With PET-MAD-S 1.6 (machine-learned potential), we obtain for layered perovskite potassium tetrafluorozincate a heat of formation of -2.90 eV atom⁻¹.

Calculations on Hf3VCN2 [I4mm] with r²SCAN yield a heat of formation of -1.19 eV atom⁻¹.

Calculations on PbBrI [R-3m] (-1% biaxial strain in the (0001) plane) with HSE06+D3 yield a calculated bandgap of 2.80 eV.

With GGA-PBEsol, we obtain for Ti4RuAg [P4/mmm] a volume per atom of 15.8 Å^3/atom.

Calculations on TiRu6P4 [P-6m2] with MS-B86bl yield a DOS within ~0.4 eV of E_F of 0.384 states/eV per atom.

Calculations on Mg2Zn2STe3 [Pmm2] with GGA-PBEsol yield a bulk modulus B of 46 GPa.

Calculations on HfRuCoP2 [I-4m2] with GGA-PBEsol yield a resistivity ρ at 300 K of 31.7 μΩ cm.

Calculations on La2AgSn [Fm-3m] with AM05 yield a DOS within ~0.2 eV of E_F of 0.993 states/eV per atom and an average band velocity magnitude at E_F of 2.213 10⁵ m/s.

With GGA-PBEsol, we obtain for La2IrTe [R-3m] a DOS within ~0.2 eV of E_F of 0.604 states/eV per atom and an average band velocity magnitude at E_F of 4.507 10⁵ m/s.

Calculations on Tl3Ga3SeS2Te3 [P1] (at p = 2 GPa) with LDA yield a volume per atom of 24.3 Å^3/atom.

Calculations on HfTaV2Ge2 [P4mm] with HSE yield a DOS within ~0.2 eV of E_F of 0.267 states/eV per atom.

With LAK, we obtain for Ti2NbSb [Ama2] (remark: doubtful: it includes the strain energy of another functional's geometry) a heat of formation of -0.33 eV atom⁻¹.